DFT results

crystal	symmetry	system	method	remark	E<sub>vac</sub> − E<sub>CBM</sub> [eV]
SnPO3F	P21/c	sheet, 1 layer	TASK	-	1.36
monoclinic ordered GeS<sub>0.5</sub>Se<sub>0.25</sub>Te<sub>0.25</sub>	P2<sub>1</sub>/m	(010)-oriented surface, d<sub>slab</sub> = 7.8 Å	WC	-	4.16
wurtzite boron phosphide	P6<sub>3</sub>mc	(10-10)-oriented surface, d<sub>slab</sub> = 8.3 Å	DFT-PBEsol	-	4.51
orthorhombic dicopper trioxide (Cu<sub>2</sub>O<sub>3</sub>)	Fdd2	(010)-oriented surface, d<sub>slab</sub> = 11.9 Å	DFT-r2SCAN	-	6.78
monoclinic strontium diphosphate (Sr<sub>2</sub>P<sub>2</sub>O<sub>7</sub>)	C2/m	(110)-oriented surface, d<sub>slab</sub> = 5.7 Å	r2SCAN+D3(BJ)-ATM	-	1.01
ordered MoS<sub>0.5</sub>SeTe<sub>0.5</sub>	-	Sb substitutional on Te in a sheet, 25% Sb doping	N12-SX	doubtful	4.79
CaF2	Fm-3m	(311) surface, 21.2 Å film	DFT-PBEsol	-	1.42
monoclinic YAgS<sub>2</sub>	C2/m	(100)-oriented surface, d<sub>slab</sub> = 13.0 Å	DFT-r2SCAN	-	2.74
rhombohedral MgPb<sub>3</sub>S<sub>2</sub>Se<sub>2</sub>	R-3m	(10-10)-oriented surface, d<sub>slab</sub> = 4.7 Å	r2SCAN+rVV10	-	3.11
monoclinic ordered In<sub>0.5</sub>Ga<sub>0.5</sub>S	C2/c	(100)-oriented surface, d<sub>slab</sub> = 11.7 Å	DFT-HSE06	-	4.96
Sr2GaSbP	P21/m	(010) surface, 4.4 Å film	DFT (LDA)	-	3.21
RbBaBr3	Pmmn	(100) surface, 9.8 Å film	r2SCAN+rVV10	-	1.81